First-principles data

[MACE-MPA-0 (machine-learned potential)] BrClIRb3 (#44): energy of mixing from Rb3ClBr2 and Rb3ClI2 in the Immm structure = 3.645 meV/atom
[DFT-LDA] SbZn2 (#194) (remark: doubtful: the cell is unstable against strain in DFT): elastic constant C11 = 65.80 GPa, elastic constant C12 = 114.2 GPa, elastic constant C13 = 51.02 GPa, elastic constant C33 = 97.07 GPa, elastic constant C44 = 10.42 GPa
[GGA-PBEsol] CdGaInSe2Te2 (#5): volume = 30.2 Å³ per atom
[HSE] Zr2Cu3In2 (R-3m): volume = 18.6 Å³ per atom
[SevenNet-l3i5 (machine-learned potential)] HfZr2TiN4 (Pmm2): formation energy = -1.66 eV per atom
[GGA-PBEsol] ZnO (R3m): lowest optical phonon at the zone centre (negative if imaginary) = 75.97 cm⁻¹
[HISS] NiO4Ta (#22), fixed FeTaO4 cell: magnetic moment = 0.00 μB per atom
[r²SCAN] cadmium metaborate (#66), under uniaxial strain of -1.6% in the [100] direction: computed smallest direct gap = 3.711 eV